Calculated properties

compound  method  remark  result
Σ61 (650)[001] symmetric tilt grain boundary in fcc Al  RPBE  the same calculation in r2SCAN missed its lab check  grain boundary energy per unit area 0.312 J m-2
the (10-13) twin boundary in WC-type WC  PBEsol  not checked against measurements  grain boundary energy per unit area 2.776 J m-2
the Σ9 (111)/(-1-15)[1-10] asymmetric tilt grain boundary in bcc Ta  PBEsol  the same calculation in r2SCAN missed its lab check; may depend on the cell's size  grain boundary energy per unit area 1.456 J m-2
Σ11 [11̄0] asymmetric tilt boundary with (441)/(2̄2̄5) boundary planes in FCC Ag  RPBE  the same calculation in r2SCAN missed its lab check; a lower structure may exist; may depend on the cell's size  grain boundary energy per unit area 0.337 J m-2
Σ7 (321)[-111] symmetric tilt grain boundary in bcc W  r²SCAN  this method missed its lab check  grain boundary energy per unit area 2.531 J m-2; areal excess volume 0.29 Å
(101̄2)[12̄10] STGB in hcp Hf  r²SCAN  this method missed its lab check  grain boundary energy per unit area 0.455 J m-2; areal excess volume -0.03 Å
Σ57 (227)[1-10] symmetric tilt grain boundary in fcc Cu  RPBE  the same calculation in r2SCAN missed its lab check; a lower structure may exist  grain boundary energy per unit area 0.522 J m-2
Σ19 (532)[-111] symmetric tilt grain boundary in rock-salt TiN  r²SCAN  not checked against measurements  grain boundary energy per unit area 2.595 J m-2; areal excess volume 0.51 Å
fcc-Ir STGB Σ11(332) (tilt axis [11̄0])  r²SCAN  this method missed its lab check  grain boundary energy per unit area 1.451 J m-2; areal excess volume 0.28 Å
the Σ5 (001) twist grain boundary in CsCl-type RuAl  r²SCAN  not checked against measurements; a lower structure may exist  grain boundary energy per unit area 1.661 J m-2; areal excess volume 0.30 Å
the (20-23)[1-210] symmetric tilt grain boundary in hcp Os  r²SCAN  this method missed its lab check  grain boundary energy per unit area 2.248 J m-2; areal excess volume 0.31 Å
the asymmetric 45.0° grain boundary (4 -4 1)/(-1 -14 10) (Σ99) in bcc Mo  PBEsol  not checked against measurements  grain boundary energy per unit area 2.17 J m-2
asymmetric 56° (1̄ 1 1̄0)/(1 0 1) GB in C11b-WSi₂  r²SCAN  not checked against measurements; a lower structure may exist  grain boundary energy per unit area 2.48 J m-2
the (212) twin boundary in β-Sn  RPBE  the same calculation in r2SCAN missed its lab check; may depend on the cell's size; the boundary is a wide layer  grain boundary energy per unit area 0.187 J m-2
(314̄4) twinning boundary in Zr (hcp)  r²SCAN  this method missed its lab check; a lower structure may exist; may depend on the cell's size  grain boundary energy per unit area 0.689 J m-2; areal excess volume 0.05 Å
Σ17 (410)[001] symmetric tilt grain boundary in CsCl-type NiAl  PBEsol  not checked against measurements  grain boundary energy per unit area 1.155 J m-2
asymmetric tilt boundary between (1̄ 7 6̄) and (2̄ 3 1̄) planes of two fcc Rh grains rotated by 33.3° about [111]  RPBE  not checked against measurements  grain boundary energy per unit area 1.47 J m-2
Σ11 (113)[1-10] symmetric tilt grain boundary in rock-salt HfN  r²SCAN  not checked against measurements  grain boundary energy per unit area 1.54 J m-2; areal excess volume 0.87 Å
Σ9 (221) twin boundary in B20 CoSi  PBEsol  not checked against measurements  grain boundary energy per unit area 1.254 J m-2
asymmetric 67° grain boundary (0 1 -3)/(-3 -2 3) in D023 Al3Zr  PBEsol  not checked against measurements  grain boundary energy per unit area 1.21 J m-2
Σ3 (441)/(225)[11̄0] asymmetric tilt boundary in a diamond-cubic Si bicrystal  PBEsol  not checked against measurements  grain boundary energy per unit area 0.383 J m-2
(122) twin boundary of NiSi with the MnP structure  r²SCAN  not checked against measurements  grain boundary energy per unit area 1.007 J m-2; areal excess volume 0.11 Å
the Σ17 (410)[001] symmetric tilt grain boundary in fluorite CoSi2  RPBE  not checked against measurements; may include another fault beside the boundary; a lower structure may exist  grain boundary energy per unit area 1.016 J m-2
Σ17 (223)[1-10] symmetric tilt grain boundary in fluorite NiSi2  RPBE  not checked against measurements; a lower structure may exist; may depend on the cell's size  grain boundary energy per unit area 0.741 J m-2